Calculated properties

## DyPtAl (Pnma)
r2SCAN meta-GGA results
mean Bader basin volume (Dy): 16.2 Å³
mean Bader basin volume (Pt): 32.9 Å³
mean Bader basin volume (Al): 9.2 Å³